{"formula": "CaHg", "case": "(110) film, about 10 Å thick, with Cd for the outermost Hg", "xc": "DFT-PBEsol", "E_vac − EF [eV]": 3.30}
{"formula": "(0001) Pt2Au surface", "sg": "P-3m1", "case": "13.9 Å film", "xc": "DFT-PBEsol", "E_vac − EF [eV]": 5.97}
{"formula": "(1 1 0) Ti2FeIn surface", "sg": "P4/mmm", "case": "4.1 Å film", "xc": "DFT-r2SCAN", "E_vac − EF [eV]": 4.37}
{"formula": "(10-10) FeCo5 surface", "sg": "P-3m1", "case": "10.2 Å film", "xc": "DFT-HSE06", "remark": "doubtful: the cells may differ in a second way, such as a distortion that only some of them made, so their differences needn't come from the stated change", "E_vac − EF [eV]": 4.55}
{"formula": "Sr2InSn", "sg": "Fm-3m", "case": "(110) surface, 8.5 Å film", "xc": "vdW-DF-cx", "E_vac − EF [eV]": 3.37}
{"formula": "(0 1 0) Ag4Al3 surface", "sg": "Cm", "case": "5.9 Å film", "xc": "HISS", "E_vac − EF [eV]": 4.11}
{"formula": "Ti3Mo5", "sg": "C2/m", "case": "(010) surface, 4.5 Å film", "xc": "DFT-HSE06", "E_vac − EF [eV]": 4.60}
{"formula": "(10-10) Sc4PdCu2Ga surface", "sg": "R-3m", "case": "5.3 Å film", "xc": "DFT-HSE06", "E_vac − EF [eV]": 3.39}